Q: What does r²SCAN + SOC give for holes in the valence band of ordered Sr₀.₂₅Ca₀.₇₅Te (Cmmm)?
A: The peak τ-scaled power factor σS²/τ at 300 K is 5.1 ×10¹⁰ W/(m K² s), the peak τ-scaled power factor σS²/τ at 600 K is 14 ×10¹⁰ W/(m K² s) and the peak τ-scaled power factor σS²/τ at 900 K is 24 ×10¹⁰ W/(m K² s).

Task: estimate the DFT (r2SCAN) result for Au2Al (Pnma).
Answer: √⟨u_a²⟩ of Au at 298 K 0.104 angstrom, rms displacement u_rms of Au along [010] at T = 298 K 0.118 angstrom, u_rms of Au along c at 298 K 0.092 angstrom, √⟨u_a²⟩ of Al at 298 K 0.113 angstrom, rms displacement u_rms of Al along [010] at T = 298 K 0.106 angstrom and u_rms of Al along c at 298 K 0.107 angstrom

Q: What does r²SCAN+U give for ZnNi₂F₆ (P4₂/mnm)?
A: The vibrational Helmholtz energy A_vib at 50 K is 52 meV/atom, the vibrational Helmholtz energy A_vib at 100 K is 50 meV/atom, the vibrational Helmholtz energy A_vib at 200 K is 40 meV/atom, the vibrational Helmholtz energy A_vib at 298 K is 21 meV/atom, the vibrational Helmholtz energy A_vib at 600 K is -77 meV/atom and the vibrational Helmholtz energy A_vib at 1000 K is -265 meV/atom.

Task: estimate the HSE06 + SOC result for B1 cadmium(II) oxide.
Answer: intrinsic electrical conductivity divided by the relaxation time at 600 K 0.0029 ×10¹⁸ per Ω m s and intrinsic electrical conductivity divided by the relaxation time at 900 K 0.091 ×10¹⁸ per Ω m s